Computed values

Calculations on the reaction O-[C2H6ClSi]* + HfCl4 → O-HfCl3* + [C2H6ClSi]Cl at a full inhibitor layer of dichlorodimethylsilane (bound by SiMe2Cl2 + H* → SiC2H6Cl* + HCl; 3.3 per nm²) on a-HfO₂ slab with 6.7 surface OH per nm² (cell footprint 1.19 nm², gas pressure set to 10 Pa) with transition-state theory on ωB97M-V//r2SCAN+rVV10 (remark: not checked against measurements; from a constrained structure, not a true saddle; one patch of a glass that a learned potential made; with estimated vibrations) yield a log10 of the net rate per site in s⁻¹, ignoring competing reactions (150 °C) of -19.8, a log10 of the net rate per site in s⁻¹, ignoring competing reactions (250 °C) of -16.2 and a log10 of the net rate per site in s⁻¹, ignoring competing reactions (350 °C) of -13.8.
With RPBE//r2SCAN+rVV10, we obtain for the reaction Ru(chd)(CO)3 → Ru(CO)3* + chd* (Ru(chd)(CO)3 = tricarbonyl(1,3-cyclohexadiene)ruthenium) on disordered RuO2 layer on Ru(0001), with 3.8 OH per nm² (a model of ruthenium's native oxide) (1.57 nm² cell) (remark: r2SCAN+rVV10 missed its lab check on barriers; a lower, reacted state exists; its electronic state is in doubt; one patch of a glass that a learned potential made; the saddle may be that of another motion) an activation barrier (from the adsorbed state) of 2.68 eV.
With r2SCAN+rVV10, we obtain for the reaction [C5H14NSi]* + InCp → C5H5* + [C5H14NSi]In* (InCp = (cyclopentadienyl)indium) at a full inhibitor layer of (dimethylamino)trimethylsilane (bound by SiMe3(NMe2) → SiC5H14N* + ½ H2; 2.0 per nm²) on bare Mo(110) surface (slab cell with a surface area of 1.54 nm²) (remark: not checked against measurements; from a constrained structure, not a true saddle) a transition-state energy (relative to the separated reactants) of 0.37 eV and an activation barrier (from the adsorbed state) of 0.79 eV.
Calculations on the reaction O-H* + Ir(MeCp)(chd) → O-Ir(MeCp)(chd·H)* (Ir(MeCp)(chd) = (1,3-cyclohexadiene)(methylcyclopentadienyl)iridium) at a full inhibitor layer of (dimethylamino)trimethylsilane (bound by SiMe3(NMe2) + H* → SiC3H9* + C2H7N; 2.8 per nm²) on a-SiO₂ slab with 4.1 surface OH per nm² (slab cell with a surface area of 1.45 nm²) with rev-vdW-DF2//r2SCAN+rVV10 (remark: not checked against measurements; from a constrained structure, not a true saddle; one patch of a glass that a learned potential made; the slab has a lower form) yield a transition-state energy (relative to the separated reactants) of 5.05 eV, an activation barrier (from the adsorbed state) of 5.59 eV and a shift of the transition-state energy by the inhibitor (inhibited less uninhibited surface, each at its best site) of 5.08 eV.
Calculations on the reaction O-H* + MoO2(acac)2 → O-MoO2(acac)* + Hacac (MoO2(acac)2 = bis(acetylacetonato)dioxomolybdenum) at a full inhibitor layer of acetic acid (bound by AcOH + OH* → C2H3O2* + H2O; 5.4 per nm²) on a-Al₂O₃ slab with 7.2 surface OH per nm² (cell footprint 1.11 nm², gas pressure set to 10 Pa) with transition-state theory on ωB97M-V//r2SCAN+rVV10 (remark: not checked against measurements; crowded by its periodic images; one patch of a glass that a learned potential made; the inhibitors move aside, over an unknown barrier; the reference layer relaxed to a lower form; the slab has a lower form; with estimated vibrations) yield a Arrhenius activation energy of the reaction from the adsorbed state (250 °C) of 2.71 eV and a log10 of the rate constant of the reaction from the adsorbed state in s⁻¹ (250 °C) of -16.0.
Calculations on the initial uptake of (tert-butyl)phosphine with no inhibitor on H-terminated Ge(100)-(2×1) (one H per dimer atom) vs. a-SiO₂ (4.1 OH/nm²) (precursor pressure of 10 Pa) with transition-state theory on rev-vdW-DF2//r2SCAN+rVV10 (no better than guessing on published processes) (remark: this method missed its lab check on sticking probabilities; first steps on ideal surfaces, not a film's selectivity; one patch of a glass that a learned potential made; the limits are for a further step that takes 1 s or no time; the slab has a lower form; this approach missed its lab check on selectivity; uptake on SiO2 may be too low) yield a lower limit of log10 of the uptake rate on H-terminated Ge over that on SiO2 (400 °C) of 3.1, a lower limit of log10 of the uptake rate on H-terminated Ge over that on SiO2 (500 °C) of 2.8, a lower limit of log10 of the uptake rate on H-terminated Ge over that on SiO2 (600 °C) of 2.6, a upper limit of log10 of the uptake rate on H-terminated Ge over that on SiO2 (400 °C) of 10.1, a upper limit of log10 of the uptake rate on H-terminated Ge over that on SiO2 (500 °C) of 8.9 and a upper limit of log10 of the uptake rate on H-terminated Ge over that on SiO2 (600 °C) of 8.0.
With transition-state theory on optB88-vdW//r2SCAN+rVV10, we obtain for MoCl5 adsorbed on a full inhibitor layer of benzenethiol (bound by PhSH → C6H5S* + ½ H2; 2.0 per nm²) on bare W(110) surface (cell footprint 1.48 nm², gas pressure set to 10 Pa) (remark: not checked against measurements; the inhibitors move aside, over an unknown barrier; with estimated vibrations) a log10 of the equilibrium fractional coverage by the intact molecule, ignoring reactions (400 °C) of 0.0.
With optB88-vdW//r2SCAN+rVV10, we obtain for the reaction [C6H5S]* + Mo(CO)6 → [C6H5S]Mo(CO)5* + CO at a full inhibitor layer of benzenethiol (bound by PhSH → C6H5S* + ½ H2; 2.8 per nm²) on TiN(100) (clean surface) (slab cell with a surface area of 1.78 nm²) (remark: not checked against measurements) a reaction energy (from the separated reactants to the adsorbed products) of -0.16 eV.
Calculations on the reaction HfCl4 → HfCl3* + Cl* at a full inhibitor layer of aniline (bound by aniline → C6H6N* + ½ H2; 3.4 per nm²), less one molecule per cell, on clean WC(0001) (W-terminated) (cell footprint 0.88 nm², gas pressure set to 10 Pa) with transition-state theory on rev-vdW-DF2//r2SCAN+rVV10 (remark: not checked against measurements; from a constrained structure, not a true saddle; the layer has a lower form; with estimated vibrations) yield a log10 of the reverse rate constant in s⁻¹ (250 °C) of 11.0 and a log10 of the reaction probability per collision (250 °C) of 0.0.
With optB88-vdW//r2SCAN+rVV10, we obtain for the reaction HfCl4 → HfCl3* + Cl* at a full inhibitor layer of butylsilane (bound by SiH3(nBu) → SiC4H11* + ½ H2; 6.1 per nm²) on bare Cu(111) surface (slab cell with a surface area of 1.48 nm²) (remark: not checked against measurements; a surface atom is drawn up, over an unknown barrier; from a constrained structure, not a true saddle) a transition-state energy (relative to the separated reactants) of 4.36 eV, an activation barrier (from the adsorbed state) of 4.80 eV and a shift of the transition-state energy by the inhibitor (inhibited less uninhibited surface, each at its best site) of 5.06 eV.
With optB88-vdW//r2SCAN+rVV10, we obtain for the reaction Si-H* + Ru(acac)2(CO)2 → Si-Ru(acac)(CO)2* + Hacac (Ru(acac)2(CO)2 = bis(acetylacetonato)dicarbonylruthenium) on H-capped silicon (100)-(2×1) surface, one H on each atom of the dimers (slab cell with a surface area of 2.36 nm²) (remark: r2SCAN+rVV10 missed its lab check on barriers; the saddle may be that of another motion) an activation barrier (from the adsorbed state) of 1.45 eV and a transition-state energy (relative to the separated reactants) of 0.68 eV.
Calculations on the reaction O-H* + Ru(cymene)(chd) → O-Ru(chd)(cymene·H)* (Ru(cymene)(chd) = (1,3-cyclohexadiene)(p-cymene)ruthenium) on amorphous MoO₃ with 4.1 OH/nm² (model of the native oxide on Mo) (cell footprint 1.46 nm², gas pressure set to 10 Pa) with transition-state theory on r2SCAN+rVV10 (remark: this method missed its lab check on sticking probabilities; a lower path may exist; a spin crossing wasn't calculated; a structure isn't fully relaxed; its electronic state is in doubt; one patch of a glass that a learned potential made; the product can fall back, so it assumes a further step that takes 1 s; with estimated vibrations) yield a log10 of the net rate per site in s⁻¹, ignoring competing reactions (150 °C) of -12.5, a log10 of the net rate per site in s⁻¹, ignoring competing reactions (250 °C) of -10.2, a log10 of the net rate per site in s⁻¹, ignoring competing reactions (350 °C) of -9.1 and a log10 of the net rate per site in s⁻¹, ignoring competing reactions (450 °C) of -9.7.
With HSE06-D3(BJ)//r2SCAN+rVV10, we obtain for the reaction Zr(NMe2)4 → Zr(NMe2)3* + NMe2* (Zr(NMe2)4 = tetrakis(dimethylamido)zirconium) at a full inhibitor layer of aniline (bound by aniline + OH* → C6H6N* + H2O; 2.3 per nm²), less one molecule per cell, on hydroxylated m-ZrO₂(1̄11), bridging OH coverage 4.5 nm⁻² (slab cell with a surface area of 1.33 nm²) (remark: not checked against measurements) a transition-state energy (relative to the separated reactants) of -1.80 eV, an activation barrier (from the adsorbed state) of 0.52 eV and a shift of the transition-state energy by the inhibitor (inhibited less uninhibited surface, each at its best site) of 0.15 eV.
Calculations on MoCl5 adsorbed on a full inhibitor layer of trimethoxy(propyl)silane (bound by Si(nPr)(OMe)3 + H* → SiC5H13O2* + CH4O; 1.6 per nm²) on a-Ta₂O₅ slab with 4.7 surface OH per nm² (cell footprint 1.27 nm², gas pressure set to 10 Pa) with transition-state theory on rev-vdW-DF2//r2SCAN+rVV10 (remark: not checked against measurements; one patch of a glass that a learned potential made; the slab has a lower form; with estimated vibrations) yield a log10 of the equilibrium fractional coverage by the intact molecule, ignoring reactions (400 °C) of -6.2.
Calculations on tetrakis(ethylmethylamido)hafnium adsorbed on 4H-SiC(0001), with one OH on each top Si atom (1.80 nm² cell) with r2SCAN+rVV10 (remark: on the hexagonally stacked one of this polytype's two terraces) yield a shortest distance from the molecule's H to the surface's H of 2.07 Å and a net Bader charge of the adsorbed molecule of 0.04 e.
Calculations on the reaction SiMe3(NMe2) → SiMe3* + NMe2* (SiMe3(NMe2) = (dimethylamino)trimethylsilane) on bare TaN(100), cubic phase, distorted (cell footprint 1.54 nm², gas pressure set to 10 Pa) with transition-state theory on optB88-vdW//r2SCAN+rVV10 (remark: r2SCAN+rVV10 missed its lab check on sticking probabilities; a structure isn't fully relaxed; its electronic state is in doubt; the ideal slab's distortion is peculiar to this cell; the product can fall back, so it assumes a further step that takes 1 s; the saddle may be that of another motion) yield a log10 of the net rate per site in s⁻¹, ignoring competing reactions (150 °C) of 0.8, a log10 of the net rate per site in s⁻¹, ignoring competing reactions (250 °C) of -2.2, a log10 of the net rate per site in s⁻¹, ignoring competing reactions (350 °C) of -4.2 and a log10 of the net rate per site in s⁻¹, ignoring competing reactions (450 °C) of -5.6.